Computed values

Task: estimate the r²SCAN+rVV10 result for hafnium gold boride (Hf₅Au₃B) [#193].
Answer: magnetic moment 0.00 μB/atom

Task: estimate the DFT-r2SCAN result for intermetallic LaNi₅Sn [#194] (remark: the magnetic order is undecided).
Answer: magnetic moment 0.00 μB/atom

Q: What does DFT-r2SCAN give for cesium rubidium sodium oxide (CsRbNa₂O₂) [#99]?
A: The magnetic moment is 0.00 μB/atom.

Task: estimate the r²SCAN+U result for potassium vanadium oxide (K₂V₇O₁₁) [#5].
Answer: magnetic moment 0.00 μB/atom

Q: What does r²SCAN+U give for strontium calcium manganese oxide (SrCaMnO₄) [#107]?
A: The magnetic moment is 0.00 μB/atom.

Task: estimate the HSEsol result for barium gold tin sulfide (BaAu₂SnS₄) [#23].
Answer: magnetic moment 0.00 μB/atom

Q: What does DFT-r2SCAN give for lanthanum magnesium titanate [#14]?
A: The magnetic moment is 0.00 μB/atom.

Q: What does r²SCAN+rVV10 give for lithium vanadium iodide (LiV₂I₆) [#43]?
A: The magnetic moment is 0.56 μB/atom.